First-principles data

Formula; System; Method; Remark; log10 of the equilibrium site occupancy (fraction of sites) by the intact molecule at 250 °C, neglecting reactions
amorphous InGaZnO₄ film surface with an areal OH density of 6.9/nm²; MoO2Cl2 adsorbed, lateral cell area 1.16 nm², under 10 Pa of gas; transition-state theory on ωB97M-V//r2SCAN+rVV10; "not checked against measurements; one patch of a glass that a learned potential made; the adsorbed molecule has a nearly broken bond; the slab has a lower form"; 0.0
amorphous Si3N4 with 4.3 NH2 and 4.3 NH per nm²; "tricarbonyl(trimethylenemethane)ruthenium adsorbed on a full inhibitor layer of trichloro(propyl)silane (bound by Si(nPr)Cl3 + H* → SiC3H7Cl2* + HCl; 2.6 per nm²), 1.16 nm² cell, gas at 10 Pa"; transition-state theory on optB88-vdW//r2SCAN+rVV10; "not checked against measurements; one patch of a glass that a learned potential made; the slab has a lower form; with estimated vibrations"; -6.5
bare copper(111); "tricarbonyl(2,3-dimethylbutadiene)ruthenium adsorbed on a full inhibitor layer of acetylacetone (enol) (bound by Hacac → C5H7O2* + ½ H2; 2.7 per nm²), lateral cell area 1.48 nm², under 10 Pa of gas"; transition-state theory on rev-vdW-DF2//r2SCAN+rVV10; "not checked against measurements; the inhibitors move aside, over an unknown barrier; with estimated vibrations"; -11.0
bare cobalt(0001); tricarbonyl(2,3-dimethylbutadiene)ruthenium adsorbed, lateral cell area 0.84 nm², under 10 Pa of gas; transition-state theory on rev-vdW-DF2//r2SCAN+rVV10; this method missed its lab check on desorption; 0.0